With DFT (r2SCAN), we obtain for Mo in an interstitial position in zinc-blende GaAs in #216 (charge 0) (remark: such values missed their lab check; one k-point can split like atoms by about 0.3 eV) an initial-state As 3d core-level binding-energy shift relative to the perfect crystal, averaged over 6 atoms 2.9 Å from the defect center of -0.01 eV and an initial-state As 3d core-level binding-energy shift relative to the perfect crystal, averaged over 4 atoms 5.0 Å from the defect center of 0.09 eV.